- Mg3Ir2RhSn3 [P-62m], neutral Sn vacancy, 27-atom cell: PBEsol density of states within about 0.4 eV of the Fermi level 0.481 states/eV per atom
- Pt6PdAl [P4/mmm], Ni substituting for Pd, 1 in 4: r2SCAN+rVV10 density of states within about 0.4 eV of the Fermi level 0.949 states/eV per atom